crystal; space group; system; method; remark; result
Zn6S2TeSe3; P1, No. 1; -0.75% uniaxial strain along [001]; r²SCAN; -; "strain energy per atom 0.334 meV atom⁻¹; longitudinal stress in uniaxial tension (+) or compression (−) -0.630 GPa"
Au3PO4; P-3m1, No. 164; -; rVV10; -; E_f -0.80 eV/atom
Ag3AsSe4; P-43m, No. 215; -2.4% biaxial strain in the (111) plane, other dimensions held; HSE06; without LO-TO splitting; ω_max(Γ) 277 cm⁻¹
TaPd; P4/nmm, No. 129; +3% biaxial strain in the (001) plane, other dimensions held; PET-OMat-S (machine-learned potential); without LO-TO splitting; ω_max(Γ) 169 cm⁻¹
Ta2Nb3CN4; P3m1; -; r2SCAN+D3(BJ); -; volume 10.8 Å3/atom
K2NiF2Br2; C2/m, No. 12; -; HISS; doubtful; me* 2.34 m_0
InB3P4; Cm; -; r²SCAN; without LO-TO splitting; ω_max(Γ) 755 cm⁻¹
MgPtAgIn; F-43m; -; HSE06; -; calculated band gap 0.00 eV